Simulation summary

WSn2S2Se4 (P3m1) was studied in rVV10+SOC, where its DOS near EF (about ±0.2 eV) equals 0.284 states/eV per atom.
Within GGA-PBEsol, cubic Sr2Si (Fm-3m) (remark: without LO-TO splitting) is found to have a highest-frequency Γ mode without LO–TO splitting of 180 1/cm.
Within PET-OMat-S (machine-learned potential), HfWTi2Si4 (No. 6) (remark: without LO-TO splitting) is found to have a highest-frequency Γ mode without LO–TO splitting of 444 1/cm.
Ti2PtPdCu2Al2 (No. 115) was studied in DFT-LDA, where its DOS near EF (about ±0.2 eV) equals 0.472 states/eV per atom.
Within r2SCAN meta-GGA, Cu3TaSe2STe (No. 8) is found to have a ρ of 6.184 g/cm^3, a mean nearest-neighbour (NN) spacing of 2.386 Å, a lattice parameter a of 8.032 Å, a b-axis lattice constant of 8.074 Å, a unit-cell parameter c of 5.712 Å and a ∠(a, c) of the conventional cell of 92.47 degrees.
Within GGA-PBEsol, K2CdSiTe4 (No. 121) (+2.4% shear strain between [110] and [001]) is found to have an E(ε) − E(0) of 0.461 meV atom⁻¹ and a τ_shear of 0.194 GPa.
Within GGA-PBEsol, KBeSb (P-6m2) is found to have a mh* (harmonic average over directions) of 0.304 m₀, a Hill-averaged shear modulus GH of 23.89 GPa, an E_VRH of 57.77 GPa, a C11 of 101.0 GPa and a C12 of 26.38 GPa.
Within HISS, CuAl3Sb2Te2 (No. 115) (remark: doubtful) is found to have an effective mass of electrons of 0.36 m₀.
Within r2SCAN meta-GGA, NbNiPt (No. 15) (+4.5% biaxial strain in the (001) plane) is found to have a V/N of 15 Å³/atom.
YScGe (No. 129) was studied in r2SCAN meta-GGA, where its ρab (phonon-limited, 300 K) equals 72.28 uOhm cm, its phonon-limited electrical resistivity ρc at 300 K equals 76.28 uOhm cm, its λ equals 0.299 and its electronic mean free path at T = 300 K equals 3.776 nm.
Within RS-DDH, BiSbSTe2 (No. 8) (-2% uniaxial strain along [010]) is found to have a computed direct band gap of 0.681 eV.
Within SevenNet-0 (machine-learned potential), Ge4SSe2Te (No. 65) is found to have a V/N of 23 Å³/atom.